First-principles data

According to HSEsol, In4HfGeSi2O14 in Cm, #8 (remark: doubtful: it includes the strain energy of another functional's geometry) has an energy of mixing from In2GeSiO7 and In2HfSiO7 in the Cm structure of 10.89 meV/atom.